Calculated properties

vdW-DF2 predicts that Ru(acac)3 adsorbed on Mo(110), with half a layer of O in threefold hollows (2×1) (intact molecule, surface coverage 0.55 nm^-2) (remark: partly dissociated, with a bond stretched by over 18%) has a shortest adsorbate–surface Ru–O distance of 2.17 Å.
rev-vdW-DF2 predicts that (benzene)(1,3-cyclohexadiene)ruthenium adsorbed on bare RuO2(110) (intact molecule, surface coverage 0.85 nm^-2) (remark: partly dissociated, with a bond stretched by over 18%; at best metastable, as a reacted form is lower in r2SCAN+rVV10) has a shortest adsorbate–surface Ru–O distance of 1.95 Å.